First-principles data

According to r2SCAN, the recoil ejection of GaF from the surface of amorphous InGaZnO₄ after 3.4 per nm² O-to-2 F replacements on the bare surface (kick along the outward normal to the group GaF as a whole with ligands that it shared with its neighbours, which has 2 Ga-O, 2 Ga-F and 1 F-Zn bonds to the surface and whose Ga lies 1.52 Å below the highest atom, 1.16 nm² cell at 0 K) (remark: a learned potential made the glass) has a mean length of its Ga-O bonds to the surface (before the kick) of 1.91 Å, a mean length of its Ga-F bonds to the surface (before the kick) of 1.92 Å, a length of its F-Zn bond to the surface (before the kick) of 1.97 Å, a Ga-F bond length within the group (before the kick) of 1.88 Å, a total Bader charge of the group (before the kick) of 1.31 e and a Bader charge of the kicked Ga (before the kick) of 2.03 e.